The reaction N-H* + Ti(NMe2)4 → N-Ti(NMe2)3* + HNMe2 (first ligand exchange) on AlN(10-10) with NH2 and H coadsorbed on all surface Al and N sites, respectively (one per site) (calculated in a cell of 0.93 square nanometers) was studied in RPBE//r²SCAN+rVV10 (remark: r2SCAN+rVV10 missed its lab check on barriers; other bonds change too), where its activation energy from the adsorbed state equals 1.31 eV, its saddle-point energy relative to the reactant asymptote equals 1.95 eV and its Eb,rev from an intermediate state equals 0.27 eV. Within HISS, a vacancy–hydrogen defect pair (V_O–H_i) in low quartz (silicon(IV) oxide) (net spin moment: 0 μB for charge +3, 1 μB for charge +2) (remark: one charge is never the lowest (negative U); the pair isn't bound at some charges; an unsure charge correction; the carrier changes its orbital on the way; from an extrapolated curve; such barriers missed their lab check, and real ones can be far lower) is found to have a classical activation energy for electron capture at charge +3, from the CC diagram of 0.56 eV. the reaction Mo(C6H6)2* → Mo(cyclo[CCHCHCHCHCH])(C6H6)* + H* on Mo(111) was studied in harmonic transition-state theory on optB88-vdW//rev-vdW-DF2 (remark: the same calculation in rev-vdW-DF2 missed its lab check on barriers; an adsorbate's ring lies on the surface, and has nearly left its metal), where its log10 of the reverse rate constant in s⁻¹ at 300 °C, per site at unit coverages equals -24.8. A carbon–phosphorus defect pair (CSi–PSi) in 4H-carborundum (P6_3mc, hexagonal) (Si(k) and Si(k) sites, total magnetization 0 μ_B (q = +1) and 1 μ_B (q = 0)) was studied in HISS (remark: one charge is never the lowest (negative U); from an extrapolated curve; such barriers missed their lab check, and real ones can be far lower), where its classical activation energy for electron capture at charge +1, from the CC diagram equals 0.33 eV, its nonradiative electron capture barrier in the Marcus approximation, charge state +1 before capture equals 0.16 eV and its Marcus hole-capture barrier, q = 0 equals 0.64 eV.